First-principles data

When a nanosheet of lead bromide PbBr2 (bilayer, 180° twist, Br on top of Pb) is calculated with rev-vdW-DF2, the VBM depth below vacuum is 7.11 eV.

We ran HSE on a sheet of GeSb2Se4 (remark: doubtful) and found that its VBM depth below vacuum is 5.93 eV.

We ran HSE06@PBE on a sheet of SnS2 (two layers, turned 180°, S over Sn) and found that its VBM depth below vacuum is 7.29 eV.

We ran PBE+D3(BJ) on a nanosheet of indium telluride InTe (180°-twisted bilayer, Te-on-Te stacking) and found that its VBM depth below vacuum is 5.18 eV.

We ran r2SCAN+D3(BJ) on a nanosheet of Ga2TeSe (bilayer, parallel stacking, Te over Ga) (remark: doubtful) and found that its VBM depth below vacuum is 5.73 eV.

When a nanosheet of molybdenum telluride MoTe2 (bilayer, 180° twist, Te on top of Mo) is calculated with LDA, the VBM depth below vacuum is 5.04 eV.

When a sheet of WSeTe (two layers, turned 180°, Te over W) is calculated with rev-vdW-DF2 (remark: doubtful), the VBM depth below vacuum is 5.53 eV.

We ran LDA on a nanosheet of Sc2SeTe2 (bilayer, parallel stacking, Te over Se) (remark: doubtful) and found that its VBM depth below vacuum is 5.63 eV.

When a sheet of Bi2Te3 (two layers, turned 180°, Te over Te) is calculated with RPBE+D3, the VBM depth below vacuum is 5.03 eV.

We ran HSE06@PBE on a nanosheet of InGaSSe and found that its VBM depth below vacuum is 6.34 eV.

When a nanosheet of WSSe (bilayer, 180° twist, Se on top of W) is calculated with PBE+D3(BJ) (remark: doubtful), the VBM depth below vacuum is 5.68 eV.

When a sheet of NiClBr (two layers, turned 180°, Cl over Ni) is calculated with HSE (remark: doubtful), the VBM depth below vacuum is 6.82 eV.